DFT results

[r2SCAN meta-GGA] amorphous 4:1:1 indium-gallium-zinc oxide, Ga atom (bonded to 4 O; to 5 O without the defect; 2.37 Å from the defect) at an O vacancy holding one H (charge +1; as H on metal; the missing O was bonded to 3 In and 1 Ga; nearest metals In at 2.2 Å, In at 2.2 Å, In at 2.3 Å, Ga at 2.4 Å and In at 3.1 Å) (remark: such values missed their lab check; a learned potential made the glass): ⁷¹Ga NMR quadrupolar coupling parameter C_Q = 12.3 MHz, η_Q = 0.73
[r2SCAN meta-GGA] amorphous InGaZnO4, Ga atom (bonded to 4 O at 1.81 to 1.87 Å) (the higher in coupling of 2 such), defect-free, quenched sample 4 (remark: such values missed their lab check; a learned potential made the glass): ⁷¹Ga NMR quadrupolar coupling parameter C_Q = 17.2 MHz, η_Q = 0.66
[HSE06 on r²SCAN geometries] amorphous 2:1:1 indium-gallium-zinc oxide, Ga atom (bonded to 4 O; to 5 O without the defect; 2.18 Å from the defect) at an O vacancy (charge +2; the missing O was bonded to 1 In, 2 Ga and 1 Zn; nearest metals Ga at 2.1 Å, Ga at 2.2 Å, In at 2.7 Å, Ga at 3.0 Å and Zn at 3.1 Å) (remark: such values missed their lab check; a learned potential made the glass; includes a lasting rearrangement of the glass): ⁷¹Ga NMR quadrupolar coupling parameter C_Q = 34.2 MHz
[LAK on r²SCAN geometries] amorphous 1:4:1 indium-gallium-zinc oxide, Ga atom (bonded to 4 O at 1.83 to 1.89 Å) (the 3rd highest in coupling of 3 such), quenched structure 2, no defects (remark: such values missed their lab check; a learned potential made the glass): ⁷¹Ga NMR quadrupolar coupling parameter C_Q = -5.4 MHz